1. CoPt2Ni [Cmmm], +0.75% biaxial strain in the (100) plane: DFT-PBEsol (remark: not the ground state) distance from Pt to its farthest first-shell neighbor 2.704 angstrom, relative change in the (100) interplanar spacing -0.563 %
2. Fe2PtNi [Pmmm, #47], +3% biaxial strain parallel to (001): DFT-PBEsol distance from Pt to its farthest first-shell neighbor 2.694 angstrom, relative change in the (001) interplanar spacing -1.620 %
3. TiPt7Si5Ge3 [Pm], +1.5% uniaxial strain along [100]: DFT-PBEsol distance from Pt to its farthest first-shell neighbor 3.075 angstrom, mean transverse normal strain -0.540 %
4. ordered PtGe0.5Si0.5 [P21/m, #11], -0.5% biaxial strain parallel to (001): DFT-PBEsol distance from Pt to its farthest first-shell neighbor 3.080 angstrom, relative change in the (001) interplanar spacing 0.538 %
5. Pt2Pd4GeSi2 [Amm2, #38], +1.6% uniaxial strain parallel to [001]: DFT-PBE distance from Pt to its farthest first-shell neighbor 3.187 angstrom, mean transverse normal strain -0.594 %
6. Fe7Pt8Ni [Cmmm, #65], -1% biaxial strain parallel to (001): DFT-PBEsol distance from Pt to its farthest first-shell neighbor 2.701 angstrom, relative change in the (001) interplanar spacing 0.652 %
7. CoPt2NiSi4 [Pm], +1% uniaxial strain along [001]: DFT-PBEsol distance from Pt to its farthest first-shell neighbor 2.824 angstrom, mean transverse normal strain -0.317 %
8. FeB-type YPt, -1.2% uniaxial strain parallel to [001]: DFT-r2SCAN distance from Pt to its farthest first-shell neighbor 3.021 angstrom, mean transverse normal strain 0.459 %
9. TiPt2NiSi4 [Pm, #6], -1% uniaxial strain parallel to [010]: DFT-PBE distance from Pt to its farthest first-shell neighbor 2.962 angstrom, mean transverse normal strain 0.357 %
10. ordered PtSe1.75Te0.25 [Cm, #8], -2.4% biaxial strain parallel to (001): r2SCAN+D3(BJ) distance from Pt to its farthest first-shell neighbor 2.647 angstrom, relative change in the (001) interplanar spacing 1.518 %
11. Fe3Pt4Ni5 [Pmmm], -1.2% uniaxial strain along [001]: DFT-PBEsol distance from Pt to its farthest first-shell neighbor 2.677 angstrom, mean transverse normal strain 0.449 %
12. PtNiGe [Pm], -1% uniaxial strain along [001]: DFT-PBEsol distance from Pt to its farthest first-shell neighbor 2.943 angstrom, mean transverse normal strain 0.449 %
13. RuPtNi2Si4 [Pm, #6], -1.5% uniaxial strain parallel to [100]: DFT-PBE distance from Pt to its farthest first-shell neighbor 2.871 angstrom, mean transverse normal strain 0.775 %
14. PtIrSi2 [Pmn21, #31], -1% biaxial strain parallel to (001): DFT-PBEsol distance from Pt to its farthest first-shell neighbor 2.991 angstrom, relative change in the (001) interplanar spacing 0.897 %
15. HfPtS4 [P2/m, #10], +2.4% biaxial strain parallel to (100): PBE+D3(BJ) distance from Pt to its farthest first-shell neighbor 2.442 angstrom, relative change in the (100) interplanar spacing -2.133 %
16. ZrPt3Si4 [Pm], -1.5% biaxial strain in the (001) plane: DFT-PBEsol distance from Pt to its farthest first-shell neighbor 3.094 angstrom, relative change in the (001) interplanar spacing 1.964 %
17. RuCoIrPtSi8 [Pmm2], -1.2% biaxial strain in the (001) plane: DFT-PBEsol distance from Pt to its farthest first-shell neighbor 2.529 angstrom
18. PtPdF8 [C2, #5], +1% uniaxial strain parallel to [100]: DFT-PBE distance from Pt to its farthest first-shell neighbor 2.041 angstrom, mean transverse normal strain -0.494 %
19. PtNi3Ge4 [Cmmm, #65], P = 6 GPa: DFT-PBEsol distance from Pt to its farthest first-shell neighbor 3.040 angstrom, relative volume change -3.493 %
20. TiPt3Si4 [Pm, #6], -1.5% biaxial strain parallel to (001): DFT-PBE distance from Pt to its farthest first-shell neighbor 3.117 angstrom, relative change in the (001) interplanar spacing 1.604 %
21. FeRhPtAl [Pmmm], +1% uniaxial strain along [010]: DFT-PBEsol distance from Pt to its farthest first-shell neighbor 2.837 angstrom, mean transverse normal strain -0.368 %
22. Pd2PtCo3O6 [C2/m, #12], P = 2.5 GPa: DFT-PBE distance from Pt to its farthest first-shell neighbor 1.997 angstrom, relative volume change -1.185 %
23. TiPtSi [Pnma, #62], -3% biaxial strain parallel to (001): DFT-PBEsol distance from Pt to its farthest first-shell neighbor 3.054 angstrom, relative change in the (001) interplanar spacing 2.456 %
24. PtVGeSi [Pm], +1.5% biaxial strain in the (001) plane: DFT-PBEsol distance from Pt to its farthest first-shell neighbor 3.310 angstrom, relative change in the (001) interplanar spacing -1.384 %
25. ordered PtIn1.5Al0.5 [Cmmm, #65], -3% biaxial strain parallel to (001): DFT-PBEsol distance from Pt to its farthest first-shell neighbor 2.788 angstrom, relative change in the (001) interplanar spacing 3.296 %
26. PtPdSi [Pm, #6], +1.5% biaxial strain parallel to (001): DFT-PBEsol distance from Pt to its farthest first-shell neighbor 2.928 angstrom, relative change in the (001) interplanar spacing -2.002 %
27. MnCoPtNi [Pmmm, #47], -2.25% biaxial strain parallel to (100): DFT-PBEsol distance from Pt to its farthest first-shell neighbor 2.568 angstrom, relative change in the (100) interplanar spacing 2.250 %
28. PtNiAl2 [P21], -0.8% biaxial strain in the (010) plane: DFT-PBEsol distance from Pt to its farthest first-shell neighbor 2.971 angstrom, relative change in the (010) interplanar spacing 0.664 %
29. Pt3NiGeSi3 [Pm], +0.8% biaxial strain in the (001) plane: DFT-PBE distance from Pt to its farthest first-shell neighbor 2.981 angstrom, relative change in the (001) interplanar spacing -0.845 %
30. Co2CuPtAl4 [P1], -0.8% uniaxial strain along [001]: DFT-r2SCAN distance from Pt to its farthest first-shell neighbor 2.981 angstrom, mean transverse normal strain 0.245 %
31. RuPtNi2Ge4 [Pm, #6], -0.75% biaxial strain parallel to (010): DFT (LDA) distance from Pt to its farthest first-shell neighbor 2.889 angstrom, relative change in the (010) interplanar spacing 1.354 %
32. Pt2AgZn [Pmmm, #47], +1% biaxial strain parallel to (100): DFT-PBEsol distance from Pt to its farthest first-shell neighbor 3.085 angstrom, relative change in the (100) interplanar spacing -0.895 %